Calculated properties

- rhombohedral GaVMoF6 (R3m, rhombohedral): r2SCAN+U V/N 15.7 Å3/atom
- LiPdBe (P4/nmm): DFT (r2SCAN) shear modulus G 30 GPa, E-modulus 75 GPa
- tetragonal HfGaAl (I41/amd, tetragonal): DFT (r2SCAN) bulk modulus B0 117 GPa
- tetragonal Na2BeSi5O12 (I-4, tetragonal): an optimally tuned hybrid calculated VBM–CBM gap 8.88 eV
- rhombohedral AgRuF6 (R-3, rhombohedral): DFT-PBE calculated VBM–CBM gap 0.90 eV
- Th4Si3Cl2 (P-3m1): DFT-PBEsol ρ(300 K) 68.8 μΩ·cm
- rhombohedral LaY4N5 (R-3m, rhombohedral): DFT (r2SCAN) V/N 15.4 Å3/atom
- orthorhombic Re3PN (Cmcm, orthorhombic): DFT (r2SCAN) V/N 12.3 Å3/atom
- BaSn2S5 (P1): r2SCAN+rVV10 net magnetization 0.00 μB per atom
- orthorhombic MoO2F2 (Fmm2, orthorhombic): r2SCAN+rVV10 formation energy from the elements -2.45 eV atom⁻¹; vs experimental value: MoO2F2 (phase not stated): formation enthalpy -2.487 eV/atom (298 K)
- hexagonal LiNiSn (P63/mmc, hexagonal): DFT (r2SCAN) formation energy from the elements -0.21 eV atom⁻¹
- orthorhombic InGe2I4Cl (Fmm2, orthorhombic): r2SCAN+rVV10 formation energy from the elements -0.42 eV atom⁻¹
- tetragonal Co2PdS3 (P42/mmc, tetragonal): r2SCAN+rVV10 V/N 17.9 Å3/atom
- G-phase V6Ni16Si7: DFT (r2SCAN) V/N 11.5 Å3/atom
- AgBeP (P4/nmm): r2SCAN+rVV10 V/N 14.5 Å3/atom
- orthorhombic K2CoH7 (Pmm2, orthorhombic), NM calculation: DFT (r2SCAN) ρ 1.81 g/cm^3, cohesive energy 2.48 eV atom⁻¹